We ran r²SCAN on a freestanding (10-10) thin film (t = 1.13 nm) of VSi$_2$ (P6$_2$22) (17 atomic layers, both faces Si-terminated and cut 0.64 Å above the next Si layer, 300 K, current along [0001]) (remark: not checked against measurements; magnetic here, unlike the bulk, perhaps spuriously; functionals differ widely on its moments) and found that its conductance per unit width in the ballistic limit is 2.95 G₀/nm, its Sharvin conductance per unit cross section G$_{Sh}$/A is 0.201 ×10¹⁵ S/m², its Sharvin conductance per unit area relative to the bulk value is 0.500, its conductivity relative to bulk at the same constant relaxation time is 0.233 and its G↑/(G↑ + G↓) in the ballistic limit (↑ = majority spin) is 35 %.
When a Mo interstitial defect in clausthalite (PbSe) is calculated with r2SCAN+rVV10 with HSE06 band edges (remark: a lower state may be missing; spin-orbit coupling matters here, and is left out; less sure for a partly filled d or f shell; a charge may not be stable; this method missed its lab check), the (4+/3+) defect level above the top of the valence band is 0.35 eV, the (4+/3+) defect level below the bottom of the conduction band is 0.37 eV, the (3+/2+) defect level above the top of the valence band is 0.46 eV and the (3+/2+) defect level below the bottom of the conduction band is 0.26 eV.
When an ordered monolayer of the phosphonic acid C18H39O3P (R-PO(OH)2 → RPO3H* + ½ H2, R = octadecyl) on bare ZrN(100) (4.77 molecules per nm², 1 per cell) is calculated with optB88-vdW on rev-vdW-DF2 geometries (remark: not checked against measurements; noisy by about 0.05 eV), the work function of the unfunctionalized surface is 2.71 eV.
We ran HSE on Pd replacing Ti in tetragonal TiSrO$_3$ (charge -1, spin 1/2, about C1 symmetry, nucleus: O with 1 Ti at 1.94 Å, 1 Pd at 1.99 Å and 4 Sr at 2.62 to 2.89 Å, 1.99 Å from the atom with the most spin) (remark: some of the distortion may be the host's own) and found that its principal component of A(¹⁷O) with the smallest absolute value is -13.2 MHz, its intermediate-magnitude principal value of the ¹⁷O hyperfine tensor is -13.2 MHz, its ¹⁷O A-tensor eigenvalue of largest magnitude is -20.8 MHz and its core spin-polarisation contribution to A$_{iso}$(¹⁷O) is 1.33 MHz.
We ran LAK on r2SCAN geometries on an O atom (of a hydroxyl; neighbours Zn at 1.98 Å (which has 4 O), In at 2.23 Å (6 O), In at 2.27 Å (6 O); H at 0.969 Å; 0.97 Å from the defect) at an O vacancy holding two H (charge +2; as one H on metal and a hydroxyl; the missing O was bonded to 3 In and 1 Zn; nearest metals In at 2.1 Å, In at 2.1 Å, In at 2.6 Å, Zn at 2.9 Å and In at 3.2 Å) in indium zinc oxide (amorphous, 2 In per 1 Zn) (remark: such values missed their lab check; a learned potential made the glass) and found that its ¹⁷O C_Q is -6.22 MHz and its quadrupolar asymmetry parameter η$_Q$ is 0.18.
When the complex formed by As replacing Si and S replacing O in low quartz (SiO$_2$) (charge 0, spin 1/2, about C1 symmetry, nucleus: O with 2 Si at 1.62 Å, 2.94 Å from the atom with the most spin) is calculated with HSE, the principal component of A(¹⁷O) with the smallest absolute value is -4.42 MHz, the intermediate-magnitude principal value of the ¹⁷O hyperfine tensor is -4.43 MHz, the ¹⁷O A-tensor eigenvalue of largest magnitude is -9.15 MHz and the core spin-polarisation contribution to A$_{iso}$(¹⁷O) is 1.04 MHz.
We ran r2SCAN+rVV10//rev-vdW-DF2 on the dissociative step H$_2$* → 2 H* on the Ru(10-15) slab precovered to 1.8 dmpd nm⁻² (1.69 nm² cell, dmpd: 2,4-dimethylpentadienyl) (remark: the same calculation in rev-vdW-DF2 missed its lab check on clean surfaces' barriers; any barrier to entering the layer is left out; the top lies below the separated reactants or products) and found that its E$_{TS}$ − E(gas-phase reactant) is -0.72 eV.
We ran r²SCAN on a Ga atom (bonded to 5 O; 3.49 Å from the defect) at an O vacancy holding one H (charge +1; as H on metal; the missing O was bonded to 3 Ga; nearest metals Ga at 1.6 Å, Ga at 2.8 Å, Ga at 2.9 Å, In at 3.1 Å and Ga at 3.5 Å) in indium gallium oxide (amorphous, 1 In per 2 Ga) (remark: such values missed their lab check; a learned potential made the glass) and found that its C_Q(⁷¹Ga) is 17.4 MHz and its quadrupolar asymmetry parameter η$_Q$ is 0.59.